With DFT-r2SCAN, we obtain for MnFeSn4 in P4/m a volume of 20.3 Å³/atom.
Calculations on Na2AuP in Cmcm with DFT-r2SCAN yield a density of 5.33 g/cm³, an energy above competing phases of -92 meV/atom and a cohesive energy of 2.81 eV/atom.
Calculations on BeB2C2 in Pm with DFT-r2SCAN yield a magnetic moment of 0.00 μB/atom.
Calculations on PdZn in P213 with DFT-PBE yield a bulk modulus of 130 GPa.
Calculations on Li3TiCl6 in Pmma with DFT-r2SCAN yield a density of 2.31 g/cm³, an energy above competing phases of 15 meV/atom and a cohesive energy of 3.71 eV/atom.
With r2SCAN+rVV10, we obtain for GaAlPoTe4 in I-4 a formation energy of -0.36 eV/atom.
With DFT-r2SCAN, we obtain for CaCoNi4 in P6/mmm a volume of 13.5 Å³/atom.
With DFT-r2SCAN, we obtain for YBiThO6 in Imm2 a volume of 13.3 Å³/atom.
Calculations on Eu2BeZnSi2 in P-6m2 with DFT-r2SCAN yield a magnetic moment of 2.35 μB/atom.
Calculations on CaMg4O5 in C2/m with DFT-HSE06 yield a computed band gap of 6.08 eV.
With DFT-r2SCAN, we obtain for GdPd3As2 in C2/m (remark: the magnetic order is undecided) a magnetic moment of 0.00 μB/atom.
Calculations on NaMnIO6 in R-3 with DFT-r2SCAN yield a density of 4.18 g/cm³, an energy above competing phases of 33 meV/atom and a cohesive energy of 3.70 eV/atom.
Calculations on TaWSe4 in Pm with r2SCAN+rVV10 yield a volume of 21.3 Å³/atom.
With PBEsol+DMFT at 600 K with a fixed double counting, we obtain for NaMn2As2 in I4/mmm (double counting: fixed, kelvin: 600) a magnetic ions' share of the states at the poorer edge of the gap by DMFT, taken as 0 if there is no gap or a wide band sets it of 0.0 %.
With DFT-r2SCAN, we obtain for Pt2Al3 in P-3m1 (no spin) a density of 9.83 g/cm³, a cohesive energy of 5.51 eV/atom and a states at Fermi level of 0.167 per eV per atom. Measurements on Pt2Al3 (phase not stated) find a density of 9.862 g/cm³ (phase stable below 1794 K, X-ray).
Calculations on Cs2BeTiS4 in Fddd with DFT-PBE yield a volume of 31.1 Å³/atom.